DFT results

When 10^17.9 cm⁻³ Si in AlGaN with 40% Al, grown at 1300 °C and Δμ(N) = −1 eV is calculated with VASP (PBEsol, Makov-Payne), the common logarithm of the number of conduction electrons per cubic centimetre is 17.73, the log10 of the cation vacancy concentration in cm⁻³, including vacancies in complexes is 3.887 and the supersaturation of the n-type dopant is -1.45 eV.

We ran our DFT code (r2SCAN, Freysoldt) on silicon-doped AlGaN alloy (32% Al, doping level 10^17.9 cm^-3, growth conditions T = 1050 °C and Δμ(N) = −1.1 eV) and found that its common logarithm of the number of conduction electrons per cubic centimetre is 17.74, its log10 of the cation vacancy concentration in cm⁻³, including vacancies in complexes is 7.532 and its supersaturation of the n-type dopant is -0.519 eV.

When 10^19.1 cm⁻³ Si in AlGaN with 90% Al, grown at 1300 °C and Δμ(N) = −1.1 eV is calculated with VASP (PBEsol, Makov-Payne), the common logarithm of the number of conduction electrons per cubic centimetre is 19.06, the log10 of the cation vacancy concentration in cm⁻³, including vacancies in complexes is 17.58 and the supersaturation of the n-type dopant is 0.0478 eV.

We ran HSE (32% exact exchange) defect energies with charge neutrality on silicon-doped AlGaN alloy (81% Al, doping level 10^19.1 cm^-3, growth conditions T = 1050 °C and Δμ(N) = −0.3 eV) and found that its common logarithm of the number of conduction electrons per cubic centimetre is 15.61 and its supersaturation of the n-type dopant is 0.403 eV.

We ran HSE (32% exact exchange) defect energies with charge neutrality on silicon-doped AlGaN alloy (79% Al, doping level 10^19 cm^-3, growth conditions T = 810 °C and Δμ(N) = −1.1 eV) and found that its common logarithm of the number of conduction electrons per cubic centimetre is 15.39 and its supersaturation of the n-type dopant is 0.507 eV.

When 10^17.6 cm⁻³ Si in AlGaN with 86% Al, grown at 1300 °C and Δμ(N) = −1.1 eV is calculated with HSE (32% exact exchange) defect energies with charge neutrality, the common logarithm of the number of conduction electrons per cubic centimetre is 17.32, the log10 of the fixed negative charge density in cm⁻³ is 16.86 and the supersaturation of the n-type dopant is -0.0955 eV.

When silicon-doped AlGaN alloy (30% Al, doping level 10^19.45 cm^-3, growth conditions T = 1150 °C and Δμ(N) = −1 eV) is calculated with HSE (32% exact exchange) defect energies with charge neutrality, the common logarithm of the number of conduction electrons per cubic centimetre is 19.33 and the supersaturation of the n-type dopant is 0.460 eV.

We ran our DFT code (r2SCAN, Freysoldt) on silicon-doped AlGaN alloy (38% Al, doping level 10^17.9 cm^-3, growth conditions T = 1300 °C and Δμ(N) = −1 eV) and found that its common logarithm of the number of conduction electrons per cubic centimetre is 17.73, its log10 of the cation vacancy concentration in cm⁻³, including vacancies in complexes is 7.787 and its supersaturation of the n-type dopant is -0.862 eV.